Calculated properties

- In3Al2P4As (space group C2): GGA-PBEsol (remark: without LO-TO splitting) highest Γ-point phonon frequency 422 cm-1
- MgLaPt (space group P4/nmm): MACE-MPA-0 (machine-learned potential) (remark: without LO-TO splitting) highest Γ-point phonon frequency 275 cm-1
- ScTeSe4 (space group C2/m): rVV10 (remark: without LO-TO splitting) highest Γ-point phonon frequency 246 cm-1
- CaNi$_2$In$_2$ (space group C2/m): GGA-PBEsol (remark: without LO-TO splitting) highest Γ-point phonon frequency 248 cm-1
- Zr$_6$N$_5$ (space group C2/m): GGA-PBEsol (remark: without LO-TO splitting) highest Γ-point phonon frequency 556 cm-1
- TiCoNi2Al2 (space group Cmmm): GGA-PBEsol (remark: without LO-TO splitting) highest Γ-point phonon frequency 351 cm-1
- TaPtCuZn (space group F-43m): GGA-PBEsol (remark: without LO-TO splitting) highest Γ-point phonon frequency 175 cm-1
- MgTaIrZn (space group F-43m): GGA-PBEsol (remark: without LO-TO splitting) highest Γ-point phonon frequency 309 cm-1
- ZrSnS2Te2 (space group Pm): rVV10 (remark: without LO-TO splitting) highest Γ-point phonon frequency 287 cm-1
- WPt5 (space group Cmmm): EAM (force field) (remark: without LO-TO splitting) highest Γ-point phonon frequency 158 cm-1
- Ca$_2$Ge$_3$O$_8$ (space group C2/m): rigid-ion Morse (force field) (remark: without LO-TO splitting) highest Γ-point phonon frequency 877 cm-1
- Ni$_2$Sn$_3$ (space group R-3c): r²SCAN (remark: without LO-TO splitting) highest Γ-point phonon frequency 237 cm-1